When RhCuGa₂ in I4̄m2 is calculated with PET-OMat-S (machine-learned potential), the shear modulus (Hill average) is 37.48 GPa, the Young's modulus (Hill average) is 103.1 GPa, the elastic constant C11 is 187.6 GPa, the elastic constant C12 is 174.8 GPa, the elastic constant C13 is 82.93 GPa and the elastic constant C33 is 202.9 GPa.
When Ir2CoCuAl4 in C222 is calculated with PET-OMat-S (machine-learned potential), the shear modulus (Hill average) is 79.56 GPa, the Young's modulus (Hill average) is 206.9 GPa, the Poisson's ratio (Hill average) is 0.300, the longitudinal speed of sound in a polycrystal is 5.422 km/s, the transverse speed of sound in a polycrystal is 2.896 km/s and the elastic Debye temperature is 405.0 K.
We ran PET-OMAD-S (machine-learned potential) on Mg₃BeSe₄ in P4̄3m and found that its shear modulus (Hill average) is 20.46 GPa, its Young's modulus (Hill average) is 54.24 GPa, its highest zone-centre vibration of the computed cell is 437.4 cm⁻¹, its energy of mixing from MgSe and BeSe in the F-43m structure is 38.39 meV/atom, its Poisson's ratio (Hill average) is 0.326 and its longitudinal speed of sound in a polycrystal is 4.750 km/s.
When Ti₄WC₄ in I4/m is calculated with PET-OMat-S (machine-learned potential), the shear modulus (Hill average) is 149.5 GPa, the Young's modulus (Hill average) is 367.7 GPa, the elastic constant C11 is 450.6 GPa, the elastic constant C12 is 112.8 GPa, the elastic constant C13 is 121.0 GPa and the elastic constant C33 is 427.4 GPa.
When Zr₃Nb₃Ir₂ in R32 is calculated with MACE-MPA-0 (machine-learned potential), the shear modulus (Hill average) is 38.04 GPa, the Young's modulus (Hill average) is 106.6 GPa, the elastic constant C11 is 229.2 GPa, the elastic constant C12 is 151.2 GPa, the elastic constant C13 is 161.7 GPa and the elastic constant C33 is 215.9 GPa.
When ScIrPtSn in I4̄m2 is calculated with PET-MAD-S 1.6 (machine-learned potential), the shear modulus (Hill average) is 64.61 GPa, the Young's modulus (Hill average) is 171.5 GPa, the elastic constant C11 is 231.0 GPa, the elastic constant C12 is 124.9 GPa, the elastic constant C13 is 135.0 GPa and the elastic constant C33 is 235.0 GPa.
When GeTiO4 in P2/c is calculated with PET-OMAD-S (machine-learned potential), the shear modulus (Hill average) is 107.7 GPa, the Young's modulus (Hill average) is 279.0 GPa, the Poisson's ratio (Hill average) is 0.296, the longitudinal speed of sound in a polycrystal is 8.392 km/s, the transverse speed of sound in a polycrystal is 4.519 km/s and the elastic Debye temperature is 704.6 K.
We ran PET-MAD-S 1.6 (machine-learned potential) on InGaBAs₃ in Cm and found that its shear modulus (Hill average) is 46.80 GPa, its Young's modulus (Hill average) is 116.2 GPa, its Poisson's ratio (Hill average) is 0.242, its Vickers hardness (empirical estimate) is 7.067 GPa, its longitudinal speed of sound in a polycrystal is 4.970 km/s and its transverse speed of sound in a polycrystal is 2.899 km/s.
When CsRbLiAlH6 in P3m1 is calculated with PET-MAD-S 1.6 (machine-learned potential), the shear modulus (Hill average) is 11.96 GPa, the Young's modulus (Hill average) is 29.13 GPa, the highest zone-centre vibration of the computed cell is 1477 cm⁻¹, the energy of mixing from Rb2LiAlH6 and Cs2LiAlH6 in the P-3m1 structure is 3.966 meV/atom, the Poisson's ratio (Hill average) is 0.218 and the longitudinal speed of sound in a polycrystal is 3.464 km/s.
When CuSbS in Pnma is calculated with PET-OMAD-S (machine-learned potential), the shear modulus (Hill average) is 20.72 GPa, the Young's modulus (Hill average) is 56.05 GPa, the Poisson's ratio (Hill average) is 0.352, the longitudinal speed of sound in a polycrystal is 4.051 km/s, the transverse speed of sound in a polycrystal is 1.935 km/s and the elastic Debye temperature is 232.1 K.
When AgAu₂Cu₅ in Cmmm is calculated with PET-MAD-S 1.6 (machine-learned potential), the shear modulus (Hill average) is 44.38 GPa, the Young's modulus (Hill average) is 119.6 GPa, the highest zone-centre vibration of the computed cell is 206.6 cm⁻¹, the energy of mixing from Au3Cu5 and Ag3Cu5 in the Cmmm structure is -15.16 meV/atom, the Poisson's ratio (Hill average) is 0.347 and the longitudinal speed of sound in a polycrystal is 3.928 km/s.
When Hg₃S₂Se in Cmc2₁ is calculated with SevenNet-l3i5 (machine-learned potential), the shear modulus (Hill average) is 12.90 GPa, the Young's modulus (Hill average) is 35.44 GPa, the Poisson's ratio (Hill average) is 0.374, the longitudinal speed of sound in a polycrystal is 2.963 km/s, the transverse speed of sound in a polycrystal is 1.331 km/s and the elastic Debye temperature is 146.6 K.